Calculated properties

formula & system & theory & remark & 298 K reaction enthalpy [eV] \\
\hline
reaction MoO2Br2(g) + 2 H2(g) + 2/3 NH3(g) → Mo(s) + 1/3 N2(g) + 2 HBr(g) + 2 H2O(g) & - & CCSD(T) with measured sublimation enthalpies & - & -0.18 \\
the reaction Rh(hfac)(CO)2(g) + 5/4 O2(g) → Rh(s) + CF3CHO(g) + 3/2 CF2O(g) + 1/2 CO2(g) + 3 CO(g) & hfac: hexafluoroacetylacetonate & ωB97M(2) with measured sublimation enthalpies & the same calculation in ωB97M-V missed its lab check & -3.27 \\
the reaction Ru(tmm)(CO)3(g) → Ru(s) + 2 C2H2(g) + 3 CO(g) + H2(g) & tmm: trimethylenemethane & CCSD(T) with measured sublimation enthalpies & - & 5.39 \\
the reaction Al(N(CH3)2)3(g) + Ir(CH2CHCH2)(CO)3(g) → IrAl(s) + 3 CH3NCH2(g) + 3/2 C2H4(g) + 3 CO(g) + H2(g) & - & ωB97M(2) with measured sublimation enthalpies and rev-vdW-DF2's formation energy of the solid & the same calculation in ωB97M-V missed its lab check & 4.41 \\